r2SCAN on HSE06 geometries gives an Au dopant on a Si site in zinc-blende SiC (3C polytype, charge state -2, S = 1/2, approximately Cs symmetry) a total gold spin population of 0.22 electrons, a total carbon spin population of 0.70 electrons and a total silicon spin population of 0.08 electrons.